Computed values

Formula, Space group, Functional, Energy of formation [eV/atom]
monoclinic Mo2SbS2, "P2_1/m, No. 11", GGA-PBE, -0.54
cubic WF3, "Pm-3m, No. 221", HSE06+D3, -2.01
orthorhombic BeMnAlO4, "Pnma, No. 62", r2SCAN+U, -2.79
hexagonal CaAgBi, "P6_3/mmc, No. 194", r²SCAN, -0.61
trigonal ScMgAlC2, "P3m1, No. 156", r²SCAN, -0.29
monoclinic AuTaO4, "C2/c, No. 15", r²SCAN, -1.81
tetragonal Na2MnAsCl, "P4/nmm, No. 129", GGA-PBE, -0.96
orthorhombic Cs2PdP2, "Cmcm, No. 63", r²SCAN, -0.66
NaTlCa2S4, Cmmm, r2SCAN+rVV10, -1.58
rhombohedral LiFeS2, "R3m, No. 160", r²SCAN, -0.83
Cs2GaH4I, P21/m, r²SCAN, -0.64
cubic HfOS, "P2_13, No. 198", GGA-PBE, -2.51